We ran r²SCAN+rVV10 on C24H42Br2N2S2Si2 [P-1] and found that its electron occupation of the 2p subshell per nitrogen atom is 3.5, its nitrogen 2p band centre (filled states only, valence band top at zero) is -3.89 eV, its electron occupation of the 1s subshell per hydrogen atom is 0.7, its hydrogen 1s band centre (filled states only, valence band top at zero) is -4.51 eV, its electron occupation of the 3p subshell per silicon atom is 1.7 and its silicon 3p band centre (filled states only, valence band top at zero) is -3.23 eV.
We ran DFT-r2SCAN on Ba2Ho(BO3)2Cl [P21/m] and found that its electron occupation of the 2p subshell per oxygen atom is 5.0, its oxygen 2p band centre (filled states only, valence band top at zero) is -2.40 eV, its electron occupation of the 3p subshell per chlorine atom is 5.8 and its chlorine 3p band centre (filled states only, valence band top at zero) is -2.13 eV.
We ran DFT-r2SCAN on Sc₆C₃Se₂ [C2/m] and found that its electron occupation of the 3d subshell per scandium atom is 1.8, its centroid of the occupied Sc 3d PDOS (EF = 0) is -2.84 eV, its electron occupation of the 2p subshell per carbon atom is 3.5, its centroid of the occupied C 2p PDOS (EF = 0) is -2.37 eV, its electron occupation of the 4p subshell per selenium atom is 4.8 and its centroid of the occupied Se 4p PDOS (EF = 0) is -4.38 eV.
We ran DFT-r2SCAN on intermetallic Y₂Ag₃Zn [Fmmm] and found that its electron occupation of the 4d subshell per yttrium atom is 2.2, its centroid of the occupied Y 4d PDOS (EF = 0) is -2.03 eV, its electron occupation of the 4d subshell per silver atom is 9.8, its centroid of the occupied Ag 4d PDOS (EF = 0) is -5.16 eV, its electron occupation of the 3d subshell per zinc atom is 10 and its centroid of the occupied Zn 3d PDOS (EF = 0) is -7.39 eV.